Computed values

formula & space group & system & theory & remark & result & experiment \\
\hline
black orthorhombic cesium lead iodide & - & - & PBEsol & - & G_H 6.31 GPa; isotropic Young's modulus in the Voigt–Reuss–Hill (VRH) scheme 16.31 GPa; isotropic Poisson ratio (VRH) 0.292; longitudinal wave velocity of the polycrystalline aggregate 1.985 km s⁻¹; polycrystalline transverse sound velocity 1.075 km s⁻¹ & - \\
trigonal CoNiV₂Sb₄ & P312 & - & r2SCAN & - & net magnetic moment μ 0.71 μB/atom & - \\
tetragonal TmMn₂Ge₂ & I4/mmm & under biaxial strain of +1.5% in the (110) plane & HSE03 & - & calculated VBM–CBM gap 0.00 eV & - \\
orthorhombic La₄GeP₂Se & Cmmm & - & PET-OMat-S (machine-learned potential) & - & volume per atom 28.8 A^3/atom & - \\
CaSrSc4O8 & P-31m & - & SCAN+rVV10 & - & volume per atom 16.2 A^3/atom & - \\
tetragonal La₂MnIr₄As₃ & P4̄m2 & - & r2SCAN & not the ground state; doubtful & volume per atom 18.5 A^3/atom & - \\
trigonal RbCoO₆I & P312 & - & PBEsol+DMFT & - & largest long-lived d-shell local moment in the paramagnetic state 0.984 Bohr magnetons; highest instantaneous on-site magnetic moment of the d electrons 1.545 Bohr magnetons & - \\
tetragonal Cu₄Si & I4/m & -1% [110] uniaxial strain & r2SCAN & - & N(E) within ~0.2 eV of E_F 0.249 states/eV per atom & - \\
orthorhombic Ag₂AsOF₅ & Imm2 & under biaxial strain of +2% in the (001) plane & PBEsol & - & optical absorption threshold at 10 per micron 4.956 eV; R(589 nm) 6.803 %; 589 nm refractive index 1.702; imaginary part of the refractive index at 589 nm 0.065; 193 nm refractive index 1.776; imaginary part of the refractive index at 193 nm 0.472 & - \\
Sr3Cd2P4 & C2/m & - & r2SCAN & - & volume per atom 24.9 A^3/atom & - \\
orthorhombic YGe₂ & Cmcm & - & SCAN & - & calculated VBM–CBM gap 0.00 eV & YGe2 (Cc (tetragonal), I41/amd): band gap = 0 eV (a metal, no gap) \\
tetragonal Ta₄Nb₃ & I4/mmm & - & PET-OMat-S (machine-learned potential) & - & volume per atom 18.3 A^3/atom & - \\
rhombohedral Ga₂Al₂B₃As₇ & R3m & pressurized to 5 GPa & MACE-MPA-0 (machine-learned potential) & - & volume per atom 18.2 A^3/atom & - \\
hexagonal Ta₆AlGaP & P6̄ & - & r²SCAN+D3(BJ) & - & formation energy -0.46 eV/atom & - \\
monoclinic TiMnSe₄ & C2/m & - & rVV10 & - & lowest zone-center optical phonon frequency (negative if imaginary) -46.33 cm⁻¹ & - \\
orthorhombic Sn₃SiC & Ima2 & pressurized to 2 GPa & r2SCAN & doubtful & N(E) within ~0.2 eV of E_F 0.285 states/eV per atom & - \\